Calculated properties

When substitutional Mg on the Ga site plus added H near the a-SiO2/a-InGaZnO4 heterointerface (interface model 2) (a-InGaZnO4 side of interface 1, d = 3.9 Å) is calculated with HISS (remark: one site in one model; the same calculation in HSE06 missed its lab check), the transition level above valence band of amorphous InGaZnO4 (+2/0) is 1.50 eV.
When the elementary step *CO → *C + *O on Mo(110) in the presence of 12.5 preadsorbed CO per nm² (1.12 nm² surface supercell) is calculated with r2SCAN+rVV10//rev-vdW-DF2 (remark: the same calculation in rev-vdW-DF2 missed its lab check on clean surfaces' barriers; the barrier may be too high, as the path starts above the reactants' lowest state), the activation barrier from the adsorbed reactant is 1.74 eV, the reverse activation barrier from the separately adsorbed products is 2.81 eV, the energy of the transition state relative to the gas-phase reactant is 0.18 eV and the energy of the transition state less that on the clean surface, both relative to the gas is 1.44 eV.
We ran r2SCAN+rVV10 on SOCl2 on an initially clean (110) surface of RuAl (non-dissociative adsorption, θ = 1.00 nm⁻²) (remark: partly dissociated, with a bond stretched by over 18%; at best metastable, as a reacted form is lower in r2SCAN+rVV10) and found that its deformation energy of the surface is 0.15 eV, its deformation energy of the adsorbate is 2.26 eV, its interaction energy of the deformed adsorbate and surface is -5.42 eV, its nonlocal dispersion term of the adsorption energy is -0.46 eV, its zero-point energy change on adsorption is -0.01 eV and its highest harmonic wavenumber of the adsorbate is 919 cm-1.
We ran DFT-HSE06 on an interstitial Au atom in diamond cubic Si in Fd-3m (charge 0, spin 1/2, about Td symmetry, nucleus: Au with 10 Si at 2.49 to 2.79 Å, part of the defect and with the most spin) (remark: transition-metal guests' couplings missed their lab check; this charge is never the stable one; probably depends on the cell's size) and found that its isotropic ¹⁹⁷Au hyperfine coupling a is 810 MHz and its axial ¹⁹⁷Au hyperfine coupling b (A∥ = a + 2b) is 0.00 MHz.
We ran HSE06 ΔSCF on r2SCAN+rVV10 geometries on an N atom (in C8H26N4Sn; bonded to 2 C and Sn; one of 2 alike) of reacted Sn(NMe2)4 (turned into C8H26N4Sn (with H2 from the slab, on O)) on (0001)-oriented crystalline SiO2 (α-quartz) with 9.7 geminal surface hydroxyls per nm² (surface coverage 0.70 nm⁻²) (remark: its lab check passed, but had no case like this; other products may be lower) and found that its core-level N 1s binding energy (from the vacuum level of the adsorbate-free surface, calibrated to one measured line) is 404.26 eV.
When the aqueous equilibrium [Hf(HPO4)(OH)2(H2O)3] ⇌ [Hf(HPO4)(OH)3(H2O)2]⁻ + H⁺ (ligand, in any protonation state: phosphate) is calculated with r2SCAN-D4/SMD//B3LYP-D4 with 12 explicit outer waters (remark: the same calculation in ωB97M-V/SMD missed its lab check; the method's mean absolute error on like measurements is 2.6 log units), the pKa at 25 °C is 2.3.
We ran HSE06 on r2SCAN+rVV10 geometries on a free-standing (001) film of 6 cation layers cut from polar orthorhombic (Pca21) HfO2 (polar axis c, at -3% biaxial strain, with 1 × (OH⁻ added on the positive face and H⁺ added on the negative face) per 25 Å² cell) (remark: this method missed its lab check; sensitive to the arrangement of H; the k-mesh can miss a band edge) and found that its ionisation energy (from the bulk band edge, polarization's positive face) is 7.49 eV and its ionisation energy (from the bulk band edge, polarization's negative face) is 8.02 eV.
When the gas-phase reaction Zr(GeH3)(NMe2)3 → Zr(NMe2)3 + GeH3 is calculated with r2SCAN-D4//PBE0-D3(BJ) (remark: not checked against measurements), the bond dissociation enthalpy at 298 K is 269.1 kJ/mol.
We ran B2GP-PLYP-D3(BJ)//ωB97X-D3(BJ) on the gas-phase reaction e + FeI(CO)3 → Fe(CO)3 + I⁺ + 2e (remark: not checked against measurements; includes a large, rough spin-orbit shift; a ground state's spin is unsure; spin-contaminated) and found that its thermochemical threshold energy at 0 K is 12.88 eV.
When the reaction Ru(dmbd)(CO)3 → Ru(dmbd)(CO)2* + CO (Ru(dmbd)(CO)3 = tricarbonyl(2,3-dimethylbutadiene)ruthenium) at a full inhibitor layer of acetylacetone (enol) (bound by Hacac + NH2* → C5H7O2* + NH3; 3.4 per nm²) on a-Si3N4 with 4.3 NH2/nm² and 4.3 NH/nm² (1.16 nm² surface unit cell) is calculated with HSE06-D3(BJ)//r2SCAN+rVV10 (remark: not checked against measurements; a structure isn't fully relaxed; from a constrained structure, not a true saddle; its edge-sharing tetrahedra may be unusually reactive; one patch of a glass that a learned potential made; the slab has a lower form), the transition-state energy (relative to the separated reactants) is 7.35 eV, the activation barrier (from the adsorbed state) is 7.95 eV and the shift of the transition-state energy by the inhibitor (inhibited less uninhibited surface, each at its best site) is 6.31 eV.
When the reaction Ru(EtCp)(dmpd)* + O* → Ru(cyclo[C(CH2CH3)CCHCHCH])(dmpd)* + OH* on Ru(10-15) (dmpd: 2,4-dimethylpentadienyl) is calculated with rev-vdW-DF2 (remark: this method puts whole depositions too far uphill), the reaction energy (each species adsorbed separately) is -1.21 eV.
When C in Fd-3m (isotropic in-plane tensile strain, (100) orientation, out-of-plane lattice spacing optimized) is calculated with DFT-r2SCAN, the strain normal to the plane (at 24% biaxial strain) is -5.1 %, the strain normal to the plane (at 26% biaxial strain) is -5.8 %, the strain normal to the plane (at 28% biaxial strain) is -6.6 %, the strain normal to the plane (at 30% biaxial strain) is -7.4 % and the strain normal to the plane (at 32% biaxial strain) is -8.3 %.
When the Lomer edge dislocation in SiC in F-43m (Burgers vector 1/2⟨110⟩, line along ⟨110⟩, glide plane (001), core structure: 5/7 ring, dipole array with cores 15 Å apart) is calculated with dielectric-dependent r2SCAN hybrid on r2SCAN geometries (remark: the same calculation in HSE06 missed its lab check; the crystal between the cell's cores is strongly sheared), the highest filled level above the bulk valence band (over both cores, with a bulk gap of 2.6 eV) is 0.35 eV and the lowest empty level above the bulk valence band (over both cores, with a bulk gap of 2.6 eV) is 2.54 eV.
We ran r2SCAN+rVV10 on an inhibitor layer of butanoic acid (bound by nPrCOOH → C4H7O2* + ½ H2) on bare TiN(100) (1.78 nm² cell, 0.6 molecules per nm²) (remark: its electronic state is in doubt) and found that its fraction of the surface covered by the molecules' van der Waals spheres is 0.15, its diameter of the widest opening is 12.2 Å and its mean height of the molecules' top atoms above the surface is 5.4 Å.
When Cl-doped Rh Σ5 (210)[001] symmetric tilt grain boundary (fcc) (lowest-energy site, one solute atom per 0.81 nm²) is calculated with DFT-r2SCAN, the shortest Cl-Rh distance from the solute is 2.26 Å, the Bader charge of the Cl solute is -0.41 e and the Voronoi volume of the Cl solute is 15.3 Å³.
We ran DFT-HSE06 on a self-trapped hole center in the peroxide configuration (q = +2) in amorphous In-Ga-Zn oxide (1:3:6 cation ratio) (on atoms within a few Å of an O site at the top of the valence band, originally bonded to Ga at 1.87 Å, Zn at 1.94 Å, Zn at 1.95 Å, Zn at 2.24 Å, Fermi level at the conduction band minimum, against the perfect film) (remark: a learned potential made the glass; not checked against measurements, and a related check on crystals missed; one site in one model) and found that its formation energy (charge +2) is 3.77 eV.
When cleavage of free InCl3(CO)⁺ into InCl2(CO) and Cl with the charge retained on the Cl fragment is calculated with ωB97M-V//ωB97X-D3(BJ) (remark: not checked against measurements), the dissociation energy at 0 K is 6.20 eV.
We ran r2SCAN+rVV10 on Gd-doped monoclinic Hf0.5Zr0.5O2 (P21/c) with Gd on 12.5% of cation sites and charge-compensating vacancies on 3.12% of O sites (film constrained in plane to the (111) net of the polar phase, biaxially strained by +2%, own lowest-energy orientation, alloy modeled by one Hf14Zr14Gd4O62 SQS) and found that its effective coordination number of Gd is 6.7, its mean bond length of Gd is 2.312 Å, its effective coordination number of Hf is 6.5, its mean bond length of Hf is 2.117 Å, its effective coordination number of Zr is 6.5 and its mean bond length of Zr is 2.135 Å.
When a Ga atom (with a share of the trapped electrons; neighbours O at 1.88, 1.91 and 1.93 Å; nearest metal Ga at 2.67 Å; 1.6 Å from the defect) at an O vacancy (charge 0; the missing O was bonded to 2 Ga and 1 Zn; nearest metals Ga at 1.6 Å, Ga at 1.7 Å, Zn at 2.6 Å, Ga at 3.3 Å and Zn at 3.5 Å) in low-density amorphous InGaZnO4 (5.24 g/cm³) is calculated with DFT-r2SCAN (remark: a learned potential made the glass), the gain of s electrons in the atom's sphere (relative to the same atom without the defect) is 0.09.
When freestanding 1T-ZrS2 monolayer with one F adatom is calculated with DFT-HSE06 (remark: the same atoms are lower as another defect; such values missed their lab check), the transition level above valence band (+1/-1) is 0.46 eV, the transition level below conduction band (+1/-1) is 1.60 eV and the transition level relative to the vacuum level (+1/-1) is -6.65 eV.
We ran DFT-HSE06 on the F-for-O substitution in amorphous In-Ga oxide with 2 In to every 1 Ga (threefold O site in the pristine host, with Ga at 1.84 Å and In at 2.11 and 2.20 Å) (remark: a learned potential made the glass; not checked against measurements; one site in one model) and found that its transition level below conduction band (+1/-1) is -0.97 eV.
When a Sb-for-P substitution in zincblende InP (uncharged defects, concentration 1×10^20 cm^-3) is calculated with HSE06 (partly with r2SCAN force constants) + T-matrix and Boltzmann transport (remark: the same calculation in r2SCAN missed its lab check), the lattice thermal conductivity at 300 K (free paths limited by boundaries to 20 nm) is 4.22 W/(m K), the lattice thermal conductivity at 300 K (free paths limited by boundaries to 100 nm) is 9.78 W/(m K) and the lattice thermal conductivity at 300 K (free paths limited by boundaries to 1000 nm) is 19.6 W/(m K).
We ran harmonic transition-state theory on r2SCAN+rVV10//rev-vdW-DF2 on the elementary step AlClI2* → AlI2* + Cl* at the Al/Sc-terminated (111) surface of Al3Sc (remark: the same calculation in rev-vdW-DF2 missed its lab check on barriers) and found that its log10 of the forward rate constant in s⁻¹ (200 °C) is 9.4, its log10 of the forward rate constant in s⁻¹ (300 °C) is 10.0, its log10 of the forward rate constant in s⁻¹ (400 °C) is 10.4, its log10 of the backward rate constant in s⁻¹ (300 °C, per site at unit coverages) is 9.9 and its log10 of the reaction probability per collision from the gas (300 °C) is 0.0.
We ran a collision-limit estimate on CCSD(T)//PBE0-D3(BJ) on the gas-phase reaction Ga(OSiMe3)3 → Ga(OSiMe3)2 + OSiMe3 (remark: not checked against measurements) and found that its log10 of an upper bound on the high-pressure rate constant in s⁻¹ (200 °C) is -30.1, its log10 of an upper bound on the high-pressure rate constant in s⁻¹ (300 °C) is -21.1 and its log10 of an upper bound on the high-pressure rate constant in s⁻¹ (400 °C) is -14.8.